Calculations on ZrTi2O6 (No. 62) with HSE06 yield a V/N of 10.5 Å3/atom.